Formula  Case  Method  Remark  Result
V_N–H complex near the SiO2/polar GaN interface  distance from interface 2 5.9 Å, within GaN, (000-1) N-face in contact with SiO2  TASK  one site in one model; one charge is only metastable; the passivant doesn't stay bonded at the defect; an unsure charge correction; its depth differs with its charge; the same calculation in HSE06 missed its lab check  transition level above valence band of GaN (+4/+2) -0.26 eV; transition level above valence band of GaN (+3/+2) -0.81 eV
Ga on Si's site near the interface of Si3N4 on the polar faces of GaN  2.6 Å into the amorphous Si3N4 from interface 1, the Ga face, (0001), of GaN against Si3N4, at a site bonded to 4 N  HISS  one site in one model; the defect moves or rebonds away from this site; the same calculation in HSE06 missed its lab check  transition level above valence band of GaN (0/-1) 1.15 eV
an O vacancy near the interface of Al2SiO5 on GaN(0001)  3.0 Å into the amorphous Al2SiO5 from interface 1, the Ga face, (0001), of GaN against Al2SiO5, at a site bonded to 1 Al + 1 Si  HSE06  one site in one model; includes a wider rearrangement of the stack; not converged with the cell's size; a lower structure may be missing; this method missed its lab check  transition level above valence band of GaN (+2/0) 2.27 eV; transition level below conduction band of GaN (+2/0) 0.94 eV; transition level above valence band of amorphous Al2SiO5 (+2/0) 3.09 eV; transition level below conduction band of amorphous Al2SiO5 (+2/0) 2.62 eV
vacant Al site close to the coherent, pseudomorphic Al0.5Ga0.5N/GaN(0001) interface  6.0 Å deep in Al0.5Ga0.5N, from interface 2 (N-polar (000-1) GaN against Al0.5Ga0.5N), 4-fold N coordinated  HISS  one site in one model; the same calculation in HSE06 missed its lab check  transition level above valence band of GaN (0/-1) 1.47 eV; transition level above valence band of GaN (-1/-2) 2.03 eV; transition level above valence band of GaN (-2/-3) 2.37 eV
N on O's site near the interface of Al2O3 on GaN(0001)  1.8 Å into the amorphous Al2O3 from interface 2, the N face, (000-1), of GaN against Al2O3, at a site bonded to 3 Al  HSE06  one site in one model; a metastable level; includes a wider rearrangement of the stack; this method missed its lab check  transition level above valence band of GaN (+2/+1) 0.58 eV; transition level below conduction band of GaN (+2/+1) 2.63 eV; transition level above valence band of amorphous Al2O3 (+2/+1) 1.84 eV; transition level below conduction band of amorphous Al2O3 (+2/+1) 3.60 eV
O vacancy plus H close to the interface between HfO2 and the (0001) face of GaN  a-HfO2/GaN(0001) Ga-face, interface 1, 0.8 Å into the a-HfO2  r2SCAN  one site in one model; one charge is only metastable; includes a wider rearrangement of the stack; the same calculation in HSE06 missed its lab check  transition level above valence band of GaN (+1/0) 3.78 eV
Ga vacancy near the pseudomorphic Al0.25Ga0.75N/GaN(0001) interface  4.2 Å into the Al0.25Ga0.75N from interface 1, the Ga face, (0001), of GaN against Al0.25Ga0.75N  r2SCAN  one site in one model; a metastable level in HSE06; the defect moves or rebonds away from this site; the same calculation in HSE06 missed its lab check  transition level above valence band of GaN (+3/+2) 0.45 eV